Calculated properties

| Formula | Symmetry | System | Method | Remark | Result |
|---|---|---|---|---|---|
| amorphous-phase GaF3 | - | reaction Ga* + 3 F* + NH3(g) → Ga vacancy + GaF3(NH3)(g) at a top Ga atom (originally bonded to 5 F), in-plane supercell area: 1.39 nm2 | RPBE//r2SCAN+rVV10 | not checked against measurements; one site of one small amorphous model | overall reaction energy per removed atom 0.38 eV |
| cubic gallium monophosphide | - | gallium on the phosphorus site (GaP), charge 0, spin 1, about C3v symmetry, nucleus: Ga with 1 Ga at 2.35 Å and 3 P at 2.36 to 2.37 Å, 2.35 Å from the atom with the most spin | PBEsol on HSE06 geometries | the ground state is unsure; the isotropic part lacks core polarization | isotropic hf interaction constant a of ⁶⁹Ga -48.7 MHz; anisotropic part (A∥ − a_iso)/2 of the ⁶⁹Ga hyperfine interaction -0.49 MHz |
| amorphous oxide of In and Ga in the atomic ratio 1:1 | - | O atom (bonded to 3 In and 1 Ga; 2.43 Å from the defect) at interstitial H (charge +1; as a hydroxyl; nearest metals In at 2.4 Å, Ga at 2.4 Å, Ga at 2.5 Å, In at 2.6 Å and In at 3.8 Å) | DFT-r2SCAN | not checked against measurements; a learned potential made the glass; without the cell's charged background, about 0.2 eV higher per unit of positive charge; with the core hole its sign may differ | O 1s XPS binding energy shift (initial-state approximation) referenced to the mean of all O sites in the defect-free film -0.23 eV; change in the atom's initial-state O 1s binding energy on introducing the defect 0.01 eV |
| InGaZnO4 (amorphous) | - | O atom (neighbours Ga at 1.86 Å (which has 3 O), Ga at 1.88 Å (5 O), Zn at 1.92 Å (5 O); 2.76 Å from the defect) at an O vacancy holding one H (charge -1; as H on metal; the missing O was bonded to 1 In, 2 Ga and 1 Zn; nearest metals Ga at 1.5 Å, Zn at 1.7 Å, In at 2.4 Å, Ga at 2.5 Å and Ga at 2.9 Å) | DFT-r2SCAN | not checked against measurements; a learned potential made the glass; it may ionize in a larger cell; metals trap two of the electrons, and in HSE06 such forms are almost never as stable as charge +1; without the cell's charged background, about 0.2 eV higher per unit of positive charge; with the core hole its sign may differ | O 1s XPS binding energy shift (initial-state approximation) referenced to the mean of all O sites in the defect-free film -0.38 eV; change in the atom's initial-state O 1s binding energy on introducing the defect -0.55 eV |
| an O vacancy near the interface of Al2O3 on In-terminated InAs(001) | - | 3.2 Å into the amorphous Al2O3 from interface 2, the lower cation-terminated (001) face of InAs against Al2O3, at a site bonded to 3 Al | DFT-HSE06 | one site in one model | M_tot (spin) for charge state 0 0.00 μB; shortest Al–Al internuclear distance across the vacancy with defect charge q = 0 2.68 Å |
| gaseous GeH3Br | - | name: bromogermane | binary-encounter-Bethe (BEB) theory on G0W0 levels//ωB97X-D3(BJ) | not checked against measurements | total electron-impact ionization cross section Q_ion(12 eV) 0.377 Å²; total electron-impact ionization cross section Q_ion(15 eV) 1.84 Å²; total electron-impact ionization cross section Q_ion(20 eV) 4.26 Å²; total electron-impact ionization cross section Q_ion(30 eV) 7.25 Å²; total electron-impact ionization cross section Q_ion(50 eV) 9.05 Å²; total electron-impact ionization cross section Q_ion(70 eV) 9.05 Å² |
| clean Rh(111) | - | ordered monolayer of the phosphonic acid C12H27O3P (R-PO(OH)2 → RPO3H* + ½ H2, R = dodecyl) | r2SCAN+rVV10 on rev-vdW-DF2 geometries | not checked against measurements; a small difference, which magnifies errors | ΔE per added molecule (4.02 → 4.60 molecules/nm², ΔE < 0 favorable) -2.6 eV |
| SiH3SiH2* on Si-terminated Mo3Si(110) precovered by PF3* at 3.7 nm⁻² | - | periodic surface cell of 1.35 square nanometres | rev-vdW-DF2 | this method missed its lab check on clean surfaces; the layer rearranges into a higher form than its reference, and a lower one may exist | formation energy (reference species: SiH4(g), H2(g)) -1.20 eV |
| ferroelectric lithium metatantalate | R3c | iron at an interstitial site (Fe_i) | DD-RSH-CAM | a lower state may be missing; the carriers may be the host's own; a charge may not be stable; a further charge may be stable; this method missed its lab check | upper limit of the stable charge-state range 6 e |
| α-Al2O3 | R-3c | C on Al's site next to Zr on Al's site, charge +1, spin 1/2, about C3 symmetry, nucleus: Al with 6 O at 1.77 to 2.21 Å, 3.0 Å from the atom with the most spin, mean of 3 alike | r2SCAN on HSE06 geometries | this charge is never the stable one | ∫(ρ↑ − ρ↓) dV over the atom's Voronoi cell 0.003 electrons |
| (101) face of α-cristobalite (SiO2) bearing 4.9 single silanols (≡Si–OH) per square nanometre | - | reaction O-H* + In(NMe2)3 → O-In(NMe2)2* + HNMe2 (first ligand exchange), computational cell spanning 1.63 nm^2 | RPBE//r2SCAN+rVV10 | r2SCAN+rVV10 missed its lab check on barriers; no saddle was found; other bonds change too | overall Ea (max. rise from any state to a later state, incl. desorption) 0.14 eV |
| amorphous In-Ga-Zn oxide (In:Ga:Zn = 1:1:4) | - | O atom (bonded to 1 Ga and 3 Zn at 1.84 to 2.09 Å), defect-free, quenched sample 6 | r2SCAN with semicore states | such values missed their lab check; a learned potential made the glass | C_Q(¹⁷O) -1.86 MHz |
| Cd-doped BAs (F-43m, 5.7×10²⁰ cm⁻³, 1.56% of B sites substituted) | - | periodic dopants in charge state q = 0, undoped lattice parameters from r2SCAN, w/o SOC | TASK on r2SCAN geometries | not checked against measurements; its carriers are neither clearly free nor bound; the valence band edge is ill-defined | dopant-induced energy shift of the lowest-lying state split from the valence-band edge -0.525 eV; spectral weight in the lowest-energy level arising from valence band edge splitting 28 %; energy of the second-lowest VBM-derived level in the doped crystal relative to the undoped VBM 0.271 eV; spectral weight of the second-lowest VBM-derived level 69 % |
| Ru | Fm-3m | in shear on (001) along [110], other stresses relaxed | DFT-r2SCAN | - | lowest phonon frequency at 3.5% shear strain (small-supercell wavevectors, translational modes excluded, negative if imaginary) 2.50 THz |
| atomic N adsorbed on AlN(10-10), with one OH on each top Al and one H on each top N | - | adsorbate density 1.08 nm^-2 | r2SCAN+rVV10 | not checked against measurements; the surface is metastable, as it has a lower form; a bond of the surface opens | adsorption energy (negative if bound) -1.73 eV; adsorption energy using one-half the total energy of free N2 as the zero 3.06 eV |
| amorphous oxide of Ga and Zn in the atomic ratio 1:2 | - | Ga atom (bonded to 4 O; 2.46 Å from the defect) at interstitial H (charge +1; as a hydroxyl; nearest metals Zn at 2.3 Å, Zn at 2.4 Å, Ga at 2.5 Å, Zn at 2.5 Å and Zn at 2.5 Å) | HSE06 on r2SCAN geometries | such values missed their lab check; a learned potential made the glass | ⁷¹Ga C_Q -13.1 MHz |
| amorphous In-Ga-Zn oxide (In:Ga:Zn = 10:1:1) | - | In atom (bonded to 5 O; 3.85 Å from the defect) at interstitial H (charge -1; as H on metal; nearest metals In at 1.7 Å, In at 2.0 Å, In at 3.1 Å, In at 3.5 Å and Ga at 3.7 Å) | DFT-r2SCAN | not checked against measurements; a learned potential made the glass; usually not the lowest form at this charge; without the cell's charged background, about 0.2 eV higher per unit of positive charge; with the core hole its sign may differ | In 1s XPS binding energy shift (initial-state approximation) referenced to the mean of all In sites in the defect-free film 0.28 eV; change in the atom's initial-state In 1s binding energy on introducing the defect 0.02 eV |
| AlH2(dmap)* → AlH2* + dmap* on the Al-terminated NiAl(100) surface | - | dmap: 1-dimethylamino-2-propoxide | RPBE//rev-vdW-DF2 | only an estimate, as no saddle converged | activation barrier relative to the adsorbed reactant 1.60 eV; transition-state level on the energy profile, with the gas-phase reactant as zero -0.42 eV |
| beta-Si3N4 | P63/m | Se on N's site, 2c (on the threefold axis) N site, charge +1 | r2SCAN + T-matrix | not checked against measurements; the defect's scattering is probably a little low; a charged defect's resonance can depend on the cell's size; this method makes the pure crystal's conductivity far too high | lowest-lying phonon scattering resonance frequency, phase-shift derived, sharp or broad 3.7 THz |
| cubic germanium | Fd-3m | Ag_i at the core of the undissociated screw dislocation, Burgers vector 1/2⟨110⟩, line along ⟨110⟩, core structure: glide set, reconstructed with a double period, one defect per 16.1 Å of line | DFT-r2SCAN | this method missed its lab check in Si; the clean core has a lower form, which was corrected for | dislocation binding energy for a Fermi level 0.05 eV above the valence band maximum, positive if attractive 1.35 eV; dislocation binding energy for a Fermi level 0.15 eV above the valence band maximum, positive if attractive 1.35 eV |
| interstitial oxygen near the interface between amorphous HfO2 and the underlying amorphous InGa3Zn2O8 | - | 3.4 Å from interface 2 in a-HfO2, coordinated by 2 Hf and 1 O in the +2 charge state and by 3 Hf in the -2 charge state | TASK | one site in one model; includes a wider rearrangement of the stack; not converged with the cell's size; the same calculation in HSE06 missed its lab check | U_eff (q = +1) 1.03 eV |
| zinc-blende gallium monoarsenide | F-43m | silicon-tin pair (SiAs–SnGa), charge 0, C3v symmetry, local vibrational mode: the 2nd highest of 2, mainly a stretch of Sn-Si | PBEsol at r2SCAN's lattice | - | harmonic vibrational frequency (64-site supercell, single k-point) 359 cm-1 |
| clean InN(000-1)-2×2 with In adatoms | - | reaction N2H4(g) → NH2* + NH2* (dissociative adsorption; NH2 goes to the In adatom and NH2 to the N rest atom) at an adatom and the nearest rest atom (bare In and bare N), 1.30 nm² cell | r2SCAN+rVV10 | not checked against measurements | reactant adsorption energy (negative if bound) -1.52 eV; reaction energy with the separated reactants as the zero of energy, to the product -2.41 eV |
| clean W(110) | - | band of the skeletal bend at C bonded to three C and Ru (the 2nd highest in wavenumber of 3 such; 2 modes per cell) at the reacting site after the step Ru(dmbd)(CO)3 → Ru(dmbd)(CO)2* + CO* (dmbd = 2,3-dimethylbutadiene), slab model with a cell area of 1.1 nm² | rev-vdW-DF2 | not checked against measurements; the product may have lower forms | out-of-plane IR intensity per cell 0.2 km/mol |